We ran SCAN on monoclinic Ti3WNi2Al6 (P2/m, no. 10) and found that its density of states within about 0.4 eV of the Fermi level is 0.528 states/eV per atom. When tetragonal VMo4Si10 (I4/mmm, no. 139) (at 2.5 GPa) is calculated with LDA, the density of states within about 0.4 eV of the Fermi level is 0.205 states/eV per atom. We ran GGA-PBEsol on Sn4PtTe10 (P-3m1) and found that its density of states within about 0.4 eV of the Fermi level is 0.553 states/eV per atom. When trigonal Fe6SnPb2Si3 (P3m1, no. 156) (on the lattice of Fe6SnGe2Si3) is calculated with GGA-PBE, the density of states within about 0.4 eV of the Fermi level is 0.890 states/eV per atom, the spin polarisation near the Fermi level is -60.49 % and the largest spin moment on one atom is 1.137 μB. When CdMn2Te3 (P3m1) (+2% uniaxial strain along [0001], other dimensions held) is calculated with GGA-PBE, the density of states within about 0.4 eV of the Fermi level is 0.277 states/eV per atom, the largest spin moment on one atom is 4.110 μB, the energy relative to the unstrained cell is 2.195 meV/atom and the uniaxial stress, positive in tension is 1.450 GPa. We ran r²SCAN on trigonal In2Ga3AuSb6 (P3m1, no. 156) and found that its density of states within about 0.4 eV of the Fermi level is 0.256 states/eV per atom. When tetragonal Ti2TaMoAl12 (P4/mmm, no. 123) is calculated with r²SCAN+rVV10, the density of states within about 0.4 eV of the Fermi level is 0.287 states/eV per atom. We ran r²SCAN on monoclinic TaWS4 (Cm, no. 8) (+3.6% uniaxial strain along [100], other dimensions held) (remark: doubtful: the average over energy may be far from the value at the Fermi level itself, and can even change the other way) and found that its density of states within about 0.4 eV of the Fermi level is 0.282 states/eV per atom. When trigonal Bi7AsSe4 (P3m1, no. 156) is calculated with PBE+D3(BJ), the density of states within about 0.4 eV of the Fermi level is 0.391 states/eV per atom. When trigonal ordered Sb2Se0.75Te0.25 (P3m1, no. 156) (on the lattice of Bi8Se3Te) is calculated with r²SCAN+D3(BJ) (remark: doubtful), the density of states within about 0.4 eV of the Fermi level is 0.447 states/eV per atom. When orthorhombic ZrTiV2O8 (C222, no. 21) (-1% uniaxial strain along [100]) is calculated with GGA-PBEsol, the density of states within about 0.4 eV of the Fermi level is 0.424 states/eV per atom, the spin polarisation near the Fermi level is 88.71 %, the largest spin moment on one atom is 0.951 μB, the energy relative to the unstrained cell is 0.614 meV/atom and the uniaxial stress, positive in tension is -1.567 GPa. We ran GGA-PBE on orthorhombic MnFe2CoNi8 (Pmm2, no. 25) (+0.8% biaxial strain in the (010) plane) and found that its density of states within about 0.4 eV of the Fermi level is 0.852 states/eV per atom, its spin polarisation near the Fermi level is -39.65 %, its largest spin moment on one atom is 3.305 μB, its energy relative to the unstrained cell is 1.179 meV/atom and its mean in-plane stress, positive in tension is 2.007 GPa.